r2SCAN+rVV10 predicts that the etch step (*Ge)(*Si)(*SiCl)SiCl + HCl(g) → (*Si)(*SiCl)SiCl2 + *GeH (HCl breaking the Si-Ge back bond; Ge in place of one of the site's Si neighbours) on Cl-terminated Si(100)-(2×1) (one Cl per dimer atom) (1.18 nm² cell) has a change in the cell's outward dipole (at the transition state, from the surface before the step) of -0.05 e Å, a Hirshfeld charge of the reacting Ge atom (at the transition state) of 0.05 e, a Hirshfeld charge of the reacting Si atom (at the transition state) of 0.15 e, a Hirshfeld charge of the reacting Cl atom (at the transition state) of -0.15 e, a Hirshfeld charge of the reacting H atom (at the transition state) of -0.04 e and a change in the cell's outward dipole (with the products adsorbed, from the surface before the step) of -0.02 e Å.